{"compound": "orthorhombic ThAsPo2", "space_group": "Cmcm", "system": "compare: mixture", "method": "BEEF-vdW against the same mixture", "formation energy from competing phases (BEEF-vdW) [meV/atom]": 78}
{"compound": "monoclinic Ti2GeSi3", "space_group": "C2", "system": "compare: mixture", "method": "BEEF-vdW against the same mixture", "formation energy from competing phases (BEEF-vdW) [meV/atom]": 54}